Computed values

* C40 TaSi2 [P6422]: WC density of states within about 0.2 eV of the Fermi level 0.368 states/eV per atom
* trigonal Co₃GaZn₂ [No. 164]: DFT (r2SCAN) density of states within about 0.2 eV of the Fermi level 0.606 states/eV per atom
* tetragonal AlAu₄Zn₂ [No. 139], +0.8% equibiaxial strain in (001): DFT (PBEsol) density of states within about 0.2 eV of the Fermi level 0.291 states/eV per atom, mean in-plane stress, positive in tension 0.415 GPa
* orthorhombic Al₂Ru₃Si [No. 65], +3% equibiaxial strain in (100): DFT (PBEsol) density of states within about 0.2 eV of the Fermi level 0.615 states/eV per atom, energy relative to the unstrained cell 28.94 meV/atom, mean in-plane stress, positive in tension 11.67 GPa